Simulation summary

gas-phase dissociative ionization e⁻ + Zr(NCO)(OMe)3 → Zr(NCO)(OMe)2 + OCH3⁺ (rearranged) + 2 e⁻ | B2GP-PLYP-D3(BJ)//ωB97X-D3(BJ) (remark: not checked against measurements) | thermodynamic energy threshold E_thr at 0 K: 12.17 eV